DFT results

At the DFT-PBEsol level, a Zn_Al center in AlBNSb [No. 160] (1 out of 7) shows a unit-cell edge length a of 3.400 Å, a cell parameter along the c axis of 17.37 Å, a ⟨d⟩ from the doped site to its 3 NNs of 2.191 Å and a ΔV_atom/V_atom of 0.586 %. According to DFT (LDA), a (10-10)-oriented Re3Co surface [No. 194] (4.6 Å thick) has a near-Fermi-level density of states (DOS, window half-width ≈ 0.2 eV) of 1.109 states/eV per atom. At the PBE+rVV10L level, LaIrGe3 [No. 107] (remark: doubtful: it includes the strain energy of another functional's geometry) shows an E_f of -0.75 eV per atom. At the DFT-PBE level, a (11-20)-oriented Al2CS surface [No. 156] (8.6 Å thick) (remark: doubtful: it includes the strain energy of another functional's geometry) shows a surface energy per unit area of 1.08 J/m².